Calculated properties

We ran ωB97M-V/SMD//B3LYP-D4 on the second intermediate in the aqueous cleavage of the Si-O bond of Si-OH at a bridgehead of the cage Si(OSiH2O)3SiH (a cluster model of SiO2) by water (3 further explicit waters, in pure water, associative path; at this point: adduct) and found that its Wiberg bond index (WBI) for the Si-O bond to the departing group is 0.66, its central Si atomic charge (IAO) is 1.85 e and its IAO charge on the leaving O is -0.85 e.
When the second intermediate in the aqueous cleavage of the Si-O bond of SiF-O at a corner of the prism Si6O9, on the edge between its two triangles, whose other corners bear H (a cluster model of SiO2) by HF (3 further explicit waters, etchant at 1 mol/L, associative path; at this point: adduct) is calculated with ωB97M-V/SMD//B3LYP-D4, the Wiberg bond index (WBI) for the Si-O bond to the departing group is 0.59, the central Si atomic charge (IAO) is 1.91 e and the IAO charge on the leaving O is -1.01 e.